Calculated properties

- neutral Cr atom interacting with a neutral Ga atom in vacuum, lowest state found, a positive value means Ga is the positive end of the dipole: scalar-relativistic r²SCAN dipole moment function μ(R) at R = 0.6 Å -3.85 D, dipole moment function μ(R) at R = 0.7 Å -4.51 D, dipole moment function μ(R) at R = 0.8 Å -5.05 D, dipole moment function μ(R) at R = 0.9 Å -4.95 D, dipole moment function μ(R) at R = 1 Å -5.09 D, dipole moment function μ(R) at R = 1.1 Å -4.55 D